First-principles data

Formula, Space group, Functional, Result
Bi₂Ge₇Te₁₀, R3m, HSE06 hybrid DFT, calculated Eg^dir 0.19 eV
Sr₄AgPSe₂, Cmmm, HSE06 hybrid DFT, calculated Eg^dir 1.82 eV
Rb₂MnCl₅, P4/mmm, r2SCAN meta-GGA, calculated Eg^dir 1.09 eV
indium(III) chloride (InCl₃), C2/m, DFT (PBE), calculated Eg^dir 3.60 eV
KScPdSn, F4̄3m, HSE06 hybrid DFT, calculated Eg^dir 1.16 eV
LiInTeSe, I2₁2₁2₁, HSE06 hybrid DFT, calculated Eg^dir 2.40 eV
NaAlSe₂, I4/mcm, HSE06 hybrid DFT, calculated Eg^dir 3.50 eV; mass density 3.73 g/cm^3; E_compound − E_competing phases 28 meV atom⁻¹
Sr₃PuN₄, Fmm2, r2SCAN meta-GGA, calculated Eg^dir 0.68 eV